formula & symmetry & case & theory & remark & bulk resistivity at room temperature [micro-ohm cm] \\
\hline
BaLuPd$_{2}$Ga$_{2}$ & P$\bar{3}$m1 & - & r²SCAN & - & 39.2 \\
LaRuCoB2 & I-4m2 & - & GGA-PBEsol & - & 25.1 \\
Y$_{6}$Al$_{2}$O & Fm$\bar{3}$m & - & r²SCAN & - & 63.5 \\
MgY$_{2}$S$_{3}$ & P$\bar{3}$m1 & - & r²SCAN & - & 57.4 \\
Y$_{3}$Au$_{2}$ & Cmmm & - & GGA-PBEsol & - & 75.8 \\
Au$_{3}$ZnAl$_{2}$ & P4/mmm & lattice fixed to that of Ni$_{3}$ZnAl$_{2}$ & r²SCAN & doubtful & 5.9 \\
V2GaN & P63/mmc & - & r²SCAN & - & 33.6 \\
TaMo2 & Fd-3m & - & r²SCAN & - & 76.1 \\
Hf$_{2}$Sn & I4/mmm & - & r²SCAN & - & 37.2 \\
IrPtCuAl & F$\bar{4}$3m & - & r²SCAN & - & 5.2 \\
LaCuNiGe$_{2}$ & I$\bar{4}$m2 & - & GGA-PBEsol & - & 16.0 \\
Ti$_{4}$CuGa & I422 & - & r²SCAN & doubtful & 127.7 \\